{"formula": "W3Ta3B4", "sg": "C2", "case": "neutral B vacancy (site 3 of 3), supercell of 30 atoms", "xc": "r2SCAN meta-GGA", "largest shift of a host atom [Å]": 0.046}
{"formula": "La2Cu3Pd3Al", "sg": "P1", "xc": "r2SCAN meta-GGA", "volume [Å³/atom]": 18.2}